Simulation summary

monoclinic As8 H6 Ir8 N2 Ru1 S10 (P2_1/c) by rev-vdW-DF2 -> computed excess of a free layer's least direct gap over its band gap 0.31 eV, depth of a free layer's highest filled level below the vacuum's 1.80 eV, step in the vacuum level across a free layer 0.00 eV, computed excess of a free layer's band gap over the crystal's -0.38 eV, net moment of a free layer 0 μB per nm²